DFT results

Compound, System, Functional, Remark, Result
polar orthorhombic (Pca21) ZrO2 with Ti on 6.25% of the cation sites, "(001) film at 0% biaxial strain, one quasi-random Zr30Ti2O64 cell, uniform polarization reversal with oxygen crossing the cation planes, through Pbcm", GGA-PBEsol, not checked against measurements, "ΔEsw (switching barrier) 124.8 meV per formula unit; ΔE between final and initial polarization states, E_final − E_initial, with dopants kept on their original sites 0.2 meV per formula unit; switched charge density along c divided by two (Ps) 67.9 μC cm⁻²"
orthorhombic (Pca2_1) Hf0.5Zr0.5O2(001) ferroelectric capacitor with O-terminated IrO2(100) electrodes at zero bias, "8 cation planes thick, ordered alloy, rutile IrO2 strained to fit the film, abrupt single-domain model, polarization counted from cubic fluorite, polarized from bottom to top, with one O vacancy in the outermost layer at the top interface, one per 79 Å², neutral cell, planes counted from the interface that the polarization points away from", r2SCAN+rVV10, not checked against measurements; the film became distorted at an interface, "band shift due to the defect at cation plane 1, relative to EF -0.02 eV; band shift due to the defect at cation plane 2, relative to EF -0.02 eV; band shift due to the defect at cation plane 3, relative to EF -0.03 eV; band shift due to the defect at cation plane 4, relative to EF -0.05 eV; band shift due to the defect at cation plane 5, relative to EF -0.06 eV; band shift due to the defect at cation plane 6, relative to EF -0.08 eV"
a-HfO2 with an OH site density of 6.7 sites/nm², "reaction O-H* + HfCl4 → O-HfCl3* + HCl at a full inhibitor layer of acetic acid (bound by AcOH + OH* → C2H3O2* + H2O; 6.7 per nm²), less one molecule per cell,, in-plane cell area 1.19 nm²", optB88-vdW//r2SCAN+rVV10, not checked against measurements; one patch of a glass that a learned potential made, overall energy change of reaction from isolated reactants to isolated products -1.05 eV
"SiH3(NMe2) adsorbed on bare TiN(111), ending in Ti", "coverage 1.08 × 10¹⁴ cm⁻², molecular state", r2SCAN+rVV10, "the slab's magnetism is unchecked; the slab's magnetism is probably much exaggerated; at best metastable, as a reacted form is lower in r2SCAN+rVV10", "total Bader charge summed over the adsorbate atoms, net of nuclear charge -1.33 e; ΔΦ -0.70 eV; adsorbate spin magnetic moment from Hirshfeld partitioning (absolute value) 0.27 μ_B"
gaseous Ru(acac)2, name: bis(acetylacetonato)ruthenium, ωB97M-V//ωB97X-D3(BJ), -, 2S+1 (ground state) 3
alpha-TeO2, "Si dopant on a Te site, μi = μi(pure element) for every species", r2SCAN with HSE06 band edges, not checked against measurements, defect formation enthalpy with the Fermi energy at midgap -4.07 eV; most stable charge state with the Fermi level at midgap 0.00 e
wurtzite GaN, "Ti in an interstitial position, spin-polarized, total moment 0 μB at charge state +4 and 1 μB at charge state +3", HSE06, an unsure charge correction; such values missed their lab check, emission FWHM at 0 K for electron capture in charge state +4 0.46 eV
amorphous phase of In-Ga-Zn-O with 2:2:1 cation stoichiometry, "In atom (bonded to 6 O at 2.17 to 2.22 Å), undefected host, quenched structure no. 7", LAK on r2SCAN geometries, "such values missed their lab check, which had only other elements; a learned potential made the glass", C_Q(¹¹⁵In) -54 MHz